Computed values

compound	case	theory	result
transition state for the gas-phase ligand-exchange reaction ReCl5 + BH3 → ReHCl4 + BH2Cl	S = 1 pathway, step 2 of 2	ωB97X-V	r_B–Cl (bond formed during the reaction) 1.77 Å; Mayer bond order for the boron–chlorine bond established in the course of the reaction 1.16
the transition state of the gas-phase ligand exchange BCl2CH2CH3 + Zn(C2H5)2 → BCl(CH2CH3)2 + Zn(C2H5)Cl	singlet path	ωB97X-D3(BJ)	breaking B–Cl bond length 1.81 Å; order of the breaking boron-chlorine bond from Mayer analysis 1.14; breaking Zn–C bond length 2.01 Å; order of the breaking zinc-carbon bond from Mayer analysis 0.80; length of the forming B–C bond 2.44 Å; Mayer's bond order for the nascent boron-carbon bond 0.20
transition state for conversion of BCl3 and CH3C(O)OH into BCl2OC(CH3)(O) and HCl by homogeneous vapor-phase protonolysis	on the singlet potential energy surface	ωB97X-D3(BJ)	breaking B–Cl bond length 2.35 Å; order of the breaking boron-chlorine bond from Mayer analysis 0.47; breaking H–O bond length 1.42 Å; order of the breaking hydrogen-oxygen bond from Mayer analysis 0.24; length of the forming B–O bond 1.42 Å; Mayer's bond order for the nascent boron-oxygen bond 1.10